Simulation summary

HSE06 predicts that orthopyroxene MgGeO₃ (ε_biax = -1.5% in the (001) plane) has a mean electron mass of 0.39 m_e. PET-MAD-S 1.6 (machine-learned potential) gives Mg₄ZnSe₅ (R3̄m) a volume of 20.2 Å³/atom. r2SCAN+D3(BJ)-ATM gives Ag₂GeO₃ (Imm2) (remark: doubtful: it includes the strain energy of another functional's geometry) an energy of formation of -0.90 eV/atom. PBEsol gives double perovskite Sr₂CuWO₆ a density of states within about 0.2 eV of the Fermi level of 0.309 states/eV per atom. r2SCAN+rVV10 predicts that Ni5ZnAl2 (Cmmm) (remark: doubtful: it includes the strain energy of another functional's geometry) has an energy of formation of -0.47 eV/atom. LDA (VWN) predicts that Nb2Sn (P63/mmc) has a density of states within about 0.2 eV of the Fermi level of 0.969 states/eV per atom. PBEsol predicts that PdAs2O6 (P-31m) (+0.5% biaxial strain in the (10-10) plane) has a computed band gap of 0.00 eV. HSE06 gives In₂Ga₂Al₃As₇ (R3m) a computed band gap of 1.01 eV. HSEsol predicts that Ni₁₂AlSb₃ (P4/mmm) (in the unit cell of Ni₁₂AlAs₃) has a density of states within about 0.4 eV of the Fermi level of 0.328 states/eV per atom. PET-MAD-S 1.6 (machine-learned potential) predicts that a sheet of B2NSb (+2.25% biaxial strain in its plane) has a lowest optical phonon at the zone centre (negative if imaginary) of 138.8 cm⁻¹. HSE06 gives ScAgSi₂ (P4/nmm) a lowest optical phonon at the zone centre (negative if imaginary) of 77.56 cm⁻¹. r2SCAN predicts that Zr₂FePd (P4/mmm) (120-degree spiral spin configuration) has a net moment of 0.00 μB/atom.